r²SCAN predicts that the Cu_Mo–P_Mo defect pair in Mo (Im-3m, No. 229) (supercell, N_sites = 108) has a Cu–P distance in the lowest-energy configuration found of 3.29 Å.